Simulation summary

According to vdW-DF-cx, Cu₃NO₃Se in R3c, #161 has an electron effective mass of 0.83 electron masses.